Computed values

crystal	symmetry	system	method	remark	work function [eV]
orthorhombic VPd5(100) surface	Cmmm, No. 65	3.8 Å slab	r²SCAN	-	4.69
orthorhombic TaNb2W2Si10(010) surface	Fmmm, No. 69	8.0 Å slab	rMGGAC	-	4.36
tetragonal Ta2AlO6(100) surface	P4_2/mnm, No. 136	4.6 Å slab	r2SCAN+rVV10	-	3.91
hexagonal MoAs(11-20) surface	P-6m2, No. 187	5.0 Å slab	HSE06	-	4.70
tetragonal IrCuO4(110) surface	I4_1md, No. 109	6.6 Å slab	PBEsol	-	6.45
NbMo2Al8	-	(100) film, around 14 Å in thickness, indices relative to the ordered structure's axes, outermost Al exchanged for Cu	r²SCAN	-	4.52
tetragonal Y4AgIn(110) surface	P4/mmm, No. 123	10.0 Å slab	HSE06	-	3.08
tetragonal CaAlSi(100) surface	I4_1md, No. 109	8.4 Å slab	r²SCAN	-	3.67
tetragonal Y2ScAg(110) surface	P4/mmm, No. 123	7.4 Å slab	r²SCAN	-	3.01
MoMn2Al	-	(110) film, film thickness ~8 Å	LDA	-	4.74
Cr3Co	-	(001) film, ~8 Å thick ({110} of the parent cubic lattice), outermost Co replaced by Cu	r²SCAN	doubtful	4.78
NiTe	R3m	sheet, 3 layers	LDA	-	4.78
Heusler MnFe2Al(110) surface	Fm-3m, No. 225	6.0 Å slab	r2SCAN+rVV10	not the ground state; doubtful	4.79
rhombohedral ZnInF6(11-20) surface	R-3, No. 148	13.2 Å slab	PBEsol	-	9.93
tetragonal Mg6AuGa(100) surface	I4/mmm, No. 139	4.9 Å slab	r²SCAN	-	3.90
RuCuAl2	Fm-3m	(110) surface, 6.3 Å film	BEEF-vdW	-	4.90
cubic ScRhCuAl(110) surface	F-43m, No. 216	10.9 Å slab	HISS	-	3.98
triclinic Au3GeSb(010) surface	P-1, No. 2	12.4 Å slab	HSE06	-	4.70
Pd2Au3CuSn6	P-3m1	(10-10) surface, 7.2 Å film	HSE06	-	4.19
Zr2TiAu	P4/mmm	(110) surface, 4.4 Å film	r²SCAN	-	3.89
orthorhombic LaScC(010) surface	Pmmn, No. 59	9.2 Å slab	HSE06	-	2.65
hexagonal LaIrAl(10-10) surface	P-62m, No. 189	6.1 Å slab	TM	-	2.71
orthorhombic Mg3Au2Zn2(100) surface	Cmmm, No. 65	10.1 Å slab	optPBE-vdW	-	4.08
monoclinic LiAg3Ru2O6(010) surface	C2/m, No. 12	13.3 Å slab	r2SCAN+rVV10	-	4.91